Simulation summary

Ti2HfCN2 [P-3m1] / SevenNet-l3i5 (machine-learned potential) / second-order elastic constant C44 155.4 GPa / VRH Poisson's ratio 0.244 / isotropic aggregate VP 7.170 km/s / polycrystalline transverse sound velocity 4.174 km/s / Debye temperature derived from elastic moduli 627.1 K
TaNbP2 [P-6m2] / MACE-MPA-0 (machine-learned potential) / second-order elastic constant C44 142.6 GPa / VRH Poisson's ratio 0.254 / isotropic aggregate VP 6.080 km/s / polycrystalline transverse sound velocity 3.491 km/s / Debye temperature derived from elastic moduli 463.2 K